Calculated properties

Task: estimate the r2SCAN+rVV10 with HSE06 band edges result for a film of ThO2(111) [Fm-3m] on GaAs(111)B [F-43m], lattice match 2.
Answer: valence band offset (ThO2 relative to GaAs) -2.81 eV and conduction band offset (ThO2 relative to GaAs) 1.91 eV

Q: What does r2SCAN+rVV10 with HSE06 band edges give for a film of CdF2(111) [Fm-3m] on Ar(111) [Fm-3m], lattice match 4?
A: The valence band offset (CdF2 relative to Ar) is 1.28 eV and the conduction band offset (CdF2 relative to Ar) is -3.91 eV.

Q: What does r2SCAN+rVV10 with HSE06 band edges give for a film of BaCu2O2(001) [I41/amd] on KMnF3(100) [Pm-3m]?
A: The valence band offset (BaCu2O2 relative to KMnF3) is 0.954 eV and the conduction band offset (BaCu2O2 relative to KMnF3) is -1.54 eV.

Task: estimate the r2SCAN+rVV10 with HSE06 band edges result for a film of RuGa2(001) [Fddd] on BaMg2Sb2(0001) [P-3m1].
Answer: valence band offset (RuGa2 relative to BaMg2Sb2) 1.13 eV and conduction band offset (RuGa2 relative to BaMg2Sb2) 0.554 eV

Q: What does r2SCAN+rVV10 with HSE06 band edges give for a film of KCl(100) [Fm-3m] on CaCrO4(110) [I41/amd]?
A: The valence band offset (KCl relative to CaCrO4) is 0.689 eV and the conduction band offset (KCl relative to CaCrO4) is 3.72 eV.

Q: What does r2SCAN+rVV10 with HSE06 band edges give for Pnma SrCaSn(001) on P63mc CdSe(0001)A?
A: The valence band offset (SrCaSn relative to CdSe) is 1.86 eV and the conduction band offset (SrCaSn relative to CdSe) is 1.02 eV.

Q: What does r2SCAN+rVV10 with HSE06 band edges give for a film of InSe(0001) [R3m] on BaCO3(100) [Pnma]?
A: The valence band offset (InSe relative to BaCO3) is 1.10 eV and the conduction band offset (InSe relative to BaCO3) is -4.05 eV.

Q: What does r2SCAN+rVV10 with HSE06 band edges give for a film of CdTe(110) [F-43m] on Ga3PO7(11-20) [R3m]?
A: The valence band offset (CdTe relative to Ga3PO7) is 2.23 eV and the conduction band offset (CdTe relative to Ga3PO7) is -1.95 eV.

Q: What does r2SCAN+rVV10 with HSE06 band edges give for a film of NaF(100) [Fm-3m] on HfO2(010) [Pbca]?
A: The valence band offset (NaF relative to HfO2) is -2.53 eV and the conduction band offset (NaF relative to HfO2) is 0.297 eV.

Q: What does r2SCAN+rVV10 with HSE06 band edges give for a film of LaYO3(100) [Pnma] on Xe(110) [Fm-3m], lattice match 2?
A: The valence band offset (LaYO3 relative to Xe) is 2.11 eV and the conduction band offset (LaYO3 relative to Xe) is 1.49 eV.

Q: What does r2SCAN+rVV10 with HSE06 band edges give for a film of Sr2TiO4(110) [I4/mmm] on CuI(11-20) [P63mc]?
A: The valence band offset (Sr2TiO4 relative to CuI) is -1.88 eV and the conduction band offset (Sr2TiO4 relative to CuI) is -0.940 eV.

Q: What does r2SCAN+rVV10 with HSE06 band edges give for a film of LaAlO3(10-14) [R-3c] on AgCl(110) [Fm-3m], lattice match 2?
A: The valence band offset (LaAlO3 relative to AgCl) is -0.241 eV and the conduction band offset (LaAlO3 relative to AgCl) is 2.64 eV.